Computed values

Crystal & Space group & System & Theory & Result \\
\hline
Ga$_{4}$As$_{3}$Se & I$\bar{4}$2m & - & r2SCAN+rVV10 & magnetic moment 0.00 μB/atom \\
Cu$_{7}$Zn$_{4}$Ge & P$\bar{1}$ & - & r2SCAN & magnetic moment 0.00 μB/atom \\
6H-SiC & P63mc & Sb on C's site & the study of a defect in HSE06 (with r2SCAN's lattice and size correction) & defect's donor level by HSE06, below the conduction-band bottom 0.15 eV; defect's deepest level by HSE06, from the nearer band edge 0.15 eV \\
AgZnGaTe$_{3}$ & I$\bar{4}$2d & neutral vacancy on the Ag sublattice & r2SCAN+rVV10 & change of the net moment by a vacancy 0.00 μB \\
Mn$_{5}$SiB$_{2}$ & I4/mcm & (112) surface, slab: large & RPBE & adsorption energy of Cl by RPBE -2.01 eV \\
YZn8Ti7F48 & R-3 & - & r2SCAN0 & formation energy -3.36 eV/atom \\
Fe$_{4}$Si & I4/m & neutral vacancy on the Fe sublattice, Fe-rich regime & r2SCAN & formation energy 1.01 eV \\
SrAlGeH & P3m1 & - & HSE06 & computed band gap 1.21 eV \\
TaWB & Cmcm & (111) surface & r2SCAN & work function 4.68 eV \\
Ta$_{4}$Co$_{3}$ & P6/mmm & - & r2SCAN+rVV10 & largest atomic moment 1.17 μB; magnetisation 0.00 T; size of the spin polarisation at Fermi level 0.00 %; lead of parallel spins over the best other order -9 meV per magnetic atom \\
RhPS & P2$_{1}$3 & - & the study of doping limits (r2SCAN, against HSE06's band edges) & n-type doping limit below the conduction-band bottom -0.25 eV; p-type doping limit above the valence-band top 0.13 eV; lower doping limit -0.25 eV \\
InSbO$_{3}$ & Pna2$_{1}$ & (110) surface & r2SCAN & surface energy 0.70 J/m2 \\
ordered Hg$_{0.5}$Cd$_{0.5}$O & C2/m & - & r2SCAN+rVV10 & magnetic moment 0.00 μB/atom \\
Ti6CN2 & P42/mnm & dilute Mo solute & r2SCAN & heat of solution of Mo on Ti's site 0.91 eV; heat of solution of Mo on Ti's site at saturation 1.09 eV; change of volume by one atom of Mo on Ti's site -0.9 Å³ \\
Ir$_{3}$Si$_{2}$ & P$\bar{3}$m1 & - & r2SCAN & magnetic moment 0.00 μB/atom \\
Pb$_{5}$Bi$_{2}$Te$_{8}$ & P$\bar{3}$m1 & - & r2SCAN+rVV10 & magnetic moment 0.00 μB/atom \\